| Formula | Symmetry | System | Functional | Remark | Result |
|---|---|---|---|---|---|
| reaction Cu(Cp)* + O* → Cu(cyclo[CCHCHCHCH])* + OH* on Cu(111) | - | - | rev-vdW-DF2 | this method missed its lab check | activation barrier with respect to the separately adsorbed reactants 1.03 eV |
| N vacancy near the interface of SiO2 on Si3N4 (model 2) | - | 0.4 Å into the amorphous SiO2 from interface 2, at a site bonded to 3 Si | DFT-HSE06 | one site in one model; the defect moves or rebonds away from this site | net spin magnetic moment in charge state +1 0.00 μB; shortest distance between Si atoms on opposite sides of the vacancy, charge state +1 2.87 angstrom |
| amorphous In-Ga-Zn oxide (In:Ga:Zn = 1:1:2) | - | Ga atom (bonded to 4 O; 2.33 Å from the defect) at interstitial H (charge -1; as a hydroxyl; nearest metals Ga at 2.3 Å, Ga at 2.4 Å, In at 2.8 Å, In at 2.8 Å and Zn at 2.9 Å) | HSE06 on r2SCAN geometries | such values missed their lab check; a learned potential made the glass; it may ionize in a larger cell; metals trap two of the electrons, and in HSE06 such forms are almost never as stable as charge +1; includes a lasting rearrangement of the glass | C_Q(⁷¹Ga) -10.8 MHz |
| H-terminated Si(110) (apart from the reaction site) | - | band of the antisymmetric Ga-C stretch of CH3 bonded to Ga (one mode per cell) at the reacting site after the step Ga(CH3)3(g) → Ga(CH3)2* + CH3* (at two bonded surface atoms (bare Si and bare Si)), 1.3 nm² cell | r2SCAN+rVV10 | the product may have lower forms | mean length of the bonds involved in the stretch 1.969 angstrom; Cartesian spring constant between the bonded atoms along the internuclear axis 11.2 eV/Å² |
| lone H ad-atom on Fe(100) | - | - | RPBE | the same calculation in r2SCAN+rVV10 missed its lab check on barriers | lowest hopping diffusion barrier 0.079 eV |
| hafnium zirconate (HfZrO4) | Pc, #7 | Y–Y complex (Y_{Hf}–Y_{Zr}), polar orthorhombic phase, Hf and Zr in alternate (001) planes, charge 0, atom: O with 1 Hf at 2.01 Å, 1 Zr at 2.19 Å and 2 Y at 2.19 to 2.29 Å, 2.2 Å from the defect | HSE06 ΔSCF on r2SCAN geometries | such values missed their lab check | O 1s XPS chemical shift vs. the equivalent site in the defect-free crystal -0.27 eV; O 1s core-level binding energy shift relative to the average over O sites in the perfect crystal -0.02 eV |
| TiSi2(131) surface step SiBrI(ad) → SiI(ad) + Br(ad) (Strukturbericht C54, Si/Ti-terminated, cell edges a < b < c) | - | - | optB88-vdW//rev-vdW-DF2 | the same calculation in rev-vdW-DF2 missed its lab check; a bond is so stretched that an adsorbate may be little more than its pieces; further bonds break past the saddle | transition-state energy relative to the adsorbed reactant 0.02 eV |
| hexagonal tantalum(III) nitride (TaN) | P-6m2, #187 | bound S–vacancy pair, with the vacancy on the N site,, S next to 6 Ta and 8 N, including the vacancy's formation, S taken from S2 gas, removed N referred to the pure element | DFT-r2SCAN | not checked against measurements | solution energy E_sol excluding zero-point energy 2.32 eV; E_sol (with ZPE) 2.39 eV |